formula, system, method, remark, log10 of the forward rate constant in s⁻¹ (200 °C), log10 of the forward rate constant in s⁻¹ (300 °C), log10 of the forward rate constant in s⁻¹ (400 °C), "log10 of the backward rate constant in s⁻¹ (300 °C, per site at unit coverages)"
"transfer of CH3 from the Al(Me-amd)(CH3) adsorbate onto the Cu(111) surface, leaving Al(Me-amd)*", "Me-amd: N,N'-dimethylacetamidinate", harmonic transition-state theory on rev-vdW-DF2, this method missed its lab check on barriers, 3.5, 5.2, 6.3, 10.8